Task: estimate the rev-vdW-DF2 result for CoCl2 adsorbed on the Co/Si-terminated CoSi2(110) surface (remark: this method missed its lab check).
Answer: adsorption energy, with more negative values meaning stronger binding -3.52 eV and reaction energy of formation from solid cobalt, gaseous HCl and gaseous H2 -2.02 eV

Task: estimate the HSE06-D3//r²SCAN+rVV10 result for SiCl4 adsorbed on bare bixbyite In2O3(111) (coverage 0.56 per nm², intact) (remark: not checked against measurements; at best metastable, as a reacted form is lower in r2SCAN+rVV10).
Answer: Ead (negative values indicate attraction to the surface) -0.84 eV

Q: What does HSE06-D3//r²SCAN+rVV10 give for α-cristobalite SiO2(101) with 4.9 Si-CH3 per nm² and adsorbed WF6 (coverage 0.61 per nm², intact) (remark: not checked against measurements; at best metastable, as a reacted form is lower in r2SCAN+rVV10)?
A: The Ead (negative values indicate attraction to the surface) is -0.32 eV.

Task: estimate the RPBE result for H2O adsorbate on the clean (100) surface of nickel (coverage 1.04 per nm², intact) (remark: the same calculation in r2SCAN+rVV10 missed its lab check).
Answer: Ead (negative values indicate attraction to the surface) -0.17 eV

Task: estimate the rev-vdW-DF2//r²SCAN+rVV10 result for AlCl3 adsorbed on AlN(10-10), with one F on each top Al and one H on each top N (coverage 1.08 per nm², intact) (remark: not checked against measurements; counts from the monomer, though the vapour can be largely dimers).
Answer: Ead (negative values indicate attraction to the surface) -1.15 eV

Task: estimate the ωB97M-V//r²SCAN+rVV10 result for ZnMe2 adsorbed on hydroxylated wurtzite ZnO(10-10), with 3.0 terminal OH, 3.0 bridging OH and 3.0 H2O per nm² (coverage 0.75 per nm², intact) (remark: not checked against measurements).
Answer: Ead (negative values indicate attraction to the surface) -0.57 eV

Q: What does ωB97M-V//r²SCAN+rVV10 give for Si2Cl6 on the fully Si–H terminated Si(110) surface (coverage 0.80 per nm², intact) (remark: not checked against measurements)?
A: The Ead (negative values indicate attraction to the surface) is -0.48 eV.

Q: What does RPBE-D3//r²SCAN+rVV10 give for Hf(NEtMe)4 adsorbed on bare α-MoO3(010) (coverage 0.77 per nm², intact) (remark: not checked against measurements; the gap nearly closes, so it's sensitive to the cell and method)?
A: The Ead (negative values indicate attraction to the surface) is -1.50 eV.

Task: estimate the rev-vdW-DF2//r²SCAN+rVV10 result for Al(NMe2)3 adsorbed on fluorinated α-Al2O3(0001), with 15.3 bridging F per nm² (coverage 0.73 per nm², intact) (remark: not checked against measurements; counts from the monomer, though the vapour can be largely dimers).
Answer: Ead (negative values indicate attraction to the surface) -0.52 eV

Q: What does rev-vdW-DF2 give for PF3 adsorbate on the clean (111) surface of copper (coverage 1.14 per nm², intact) (remark: the same calculation in r2SCAN+rVV10 missed its lab check)?
A: The Ead (negative values indicate attraction to the surface) is -0.69 eV.

Q: What does r²SCAN+rVV10 give for MeCHO adsorbed on bare RuO2(110) (coverage 0.85 per nm², intact) (remark: this method missed its lab check; the slab's magnetism is unchecked; the slab's magnetism is probably much exaggerated)?
A: The Ead (negative values indicate attraction to the surface) is -1.83 eV.

Task: estimate the RPA+rSE@PBEsol//r²SCAN+rVV10 result for AlMe3 adsorbed on chlorinated monoclinic HfO2(-111), with 2.3 terminal Cl and 6.9 bridging Cl per nm² (coverage 0.76 per nm², intact) (remark: not checked against measurements; counts from the monomer, though the vapour can be largely dimers).
Answer: Ead (negative values indicate attraction to the surface) -0.59 eV

Task: estimate the rev-vdW-DF2 result for H2 adsorbed on Ru(0001), with a full layer of H in fcc hollows (coverage 0.99 per nm², intact) (remark: not checked against measurements).
Answer: Ead (negative values indicate attraction to the surface) -0.05 eV

Task: estimate the rev-vdW-DF2 result for AlH2(CH3) adsorbed on the Al/Ir-terminated IrAl(110) surface (remark: this method missed its lab check; a bond is so stretched that an adsorbate may be little more than its pieces).
Answer: adsorption energy, with more negative values meaning stronger binding -3.82 eV and reaction energy of formation from solid aluminum, gaseous CH4 and gaseous H2 -2.24 eV

Task: estimate the HSE06-D3//r²SCAN+rVV10 result for Ti(OiPr)4 adsorbed on hydroxylated bixbyite Y2O3(111), with 3.1 bridging OH per nm² (coverage 0.52 per nm², intact) (remark: not checked against measurements).
Answer: Ead (negative values indicate attraction to the surface) -3.43 eV

Q: What does rev-vdW-DF2//r²SCAN+rVV10 give for InMe3 adsorbed on bare hexagonal La2O3(0001) (coverage 0.83 per nm², intact) (remark: not checked against measurements)?
A: The Ead (negative values indicate attraction to the surface) is -1.36 eV.

Task: estimate the CCSD(T)-corrected RPA+rSE//r²SCAN+rVV10 result for aniline adsorbed on amorphous Si3N4 with 4.3 NH2 and 4.3 NH per nm² (coverage 0.86 per nm², intact) (remark: not checked against measurements; one small patch, and a learned potential made the glass; the surface is metastable, as it has a lower form).
Answer: Ead (negative values indicate attraction to the surface) -0.80 eV

Task: estimate the rev-vdW-DF2 result for Sc(acac)3 adsorbed on Al/Sc-terminated Al3Sc(111) precovered with 1.5 acac per nm² (2.03 nm² cell, acac: acetylacetonate) (remark: this method missed its lab check on clean surfaces).
Answer: adsorption energy, with more negative values meaning stronger binding -2.43 eV and ΔE_ads relative to the clean surface (positive = weaker adsorption) 0.49 eV

Q: What does vdW-DF2 give for Mo(NMe2)4 adsorbed on bare Co(0001) (coverage 0.68 per nm², intact) (remark: the same calculation in r2SCAN+rVV10 missed its lab check)?
A: The Ead (negative values indicate attraction to the surface) is -1.20 eV.

Q: What does rev-vdW-DF2 give for CH3C(CH2)OH adsorbed on the Ir(211) surface (remark: this method missed its lab check)?
A: The adsorption energy, with more negative values meaning stronger binding is -2.11 eV and the formation energy E_f with respect to gaseous CH4, H2O and H2 is 1.23 eV.

Q: What does vdW-DF2 give for O3 on TiN(111) capped by 1 ML O in the N lattice sites of the next layer (coverage 1.08 per nm², intact) (remark: not checked against measurements; an idealized termination; at best metastable, as a reacted form is lower in r2SCAN+rVV10; a bond of the surface opens)?
A: The Ead (negative values indicate attraction to the surface) is -4.04 eV.

Q: What does rev-vdW-DF2 give for Al(CH3)3 adsorbed on Al-terminated RuAl(100) precovered with 1.2 (EtCp) per nm² (1.61 nm² cell) (remark: this method missed its lab check on clean surfaces; the search may have missed a lower arrangement of the layer)?
A: The adsorption energy, with more negative values meaning stronger binding is -1.45 eV.

Task: estimate the RPBE-D3//r²SCAN+rVV10 result for NH3 on an isolated monolayer of WSe2 (coverage 0.66 per nm², intact) (remark: not checked against measurements).
Answer: Ead (negative values indicate attraction to the surface) -0.15 eV

Task: estimate the vdW-DF2 result for SiPh(OMe)3 adsorbed on bare β-Mo2N(001) (coverage 0.69 per nm², intact) (remark: the same calculation in r2SCAN+rVV10 missed its lab check; the surface is metastable, as it has a lower form).
Answer: Ead (negative values indicate attraction to the surface) -2.25 eV

Task: estimate the ωB97M-V//r²SCAN+rVV10 result for atomic H adsorbed on GaN(0001), with three Cl for every four top Ga atoms (coverage 0.95 per nm²) (remark: not checked against measurements; the slab has an unscreened polarization field; a bond of the surface opens).
Answer: Ead (negative values indicate attraction to the surface) -0.78 eV and ΔE_ads relative to ½ H2(g) 1.57 eV

Task: estimate the rev-vdW-DF2 result for F adatom on Mo(110) precovered with 8.0 N atoms per nm² (1.12 nm² cell) (remark: this method missed its lab check on clean surfaces).
Answer: adsorption energy, with more negative values meaning stronger binding -4.62 eV and ΔE_ads relative to the clean surface (positive = weaker adsorption) 0.56 eV

Q: What does rev-vdW-DF2 give for CH3CHCH2(ads) on nitrogen-terminated ε-TaN(10-11) (remark: this method missed its lab check)?
A: The adsorption energy, with more negative values meaning stronger binding is -2.08 eV and the reaction energy of formation from gaseous CH4 and gaseous H2 is 0.75 eV.

Task: estimate the RPBE//rev-vdW-DF2 result for SiCl3OH* on Si-terminated t-WSi2(112) (remark: the same calculation in rev-vdW-DF2 missed its lab check).
Answer: adsorption energy, with more negative values meaning stronger binding 0.12 eV and formation energy ΔEf with respect to gaseous H2O, SiH4, HCl and H2 -2.71 eV

Q: What does ωB97M-V//r²SCAN+rVV10 give for the TiI4/anatase TiO2(101) adsorption system with a bare substrate (coverage 0.86 per nm², intact) (remark: not checked against measurements)?
A: The Ead (negative values indicate attraction to the surface) is -1.96 eV.

Task: estimate the rev-vdW-DF2 result for Si2H6 adsorbed on the (010) surface of NiSi with mixed Ni/Si termination (lattice parameters b < a < c) (remark: this method missed its lab check).
Answer: adsorption energy, with more negative values meaning stronger binding -0.95 eV and reaction energy of formation from gaseous SiH4 and gaseous H2 -0.84 eV

Task: estimate the r²SCAN+rVV10 result for SiCl4/fluorinated rutile-SnO2(110) (F_t 4.7 nm⁻², F_br 4.7 nm⁻²) (coverage 0.78 per nm², intact) (remark: not checked against measurements; depends on the slab's thickness; at best metastable, as a reacted form is lower in r2SCAN+rVV10).
Answer: Ead (negative values indicate attraction to the surface) -0.45 eV

Task: estimate the HSE06-D3//r²SCAN+rVV10 result for butanal adsorbed on 4H-SiC(0001), with one OH on each top Si atom (coverage 1.02 per nm², intact) (remark: not checked against measurements; an idealized termination).
Answer: Ead (negative values indicate attraction to the surface) -0.46 eV